Calculations on TiMoO10P2 in C2/c, No. 15 with r2SCAN+rVV10 yield a computed bandgap energy of 2.1 eV.

Calculations on Pb7O(BO3)(CO3)3(OH)3 in P63mc, No. 186 with HSE06 hybrid DFT yield a computed bandgap energy of 4.4 eV.

With an optimally tuned hybrid with spin-orbit coupling, we obtain for ZnK2GeSe4 in I-4, No. 82 a computed bandgap energy of 3.3 eV.

Calculations on La9Ba3AsSe15 in R3, No. 146 with HSE06 hybrid DFT yield a computed bandgap energy of 2.1 eV.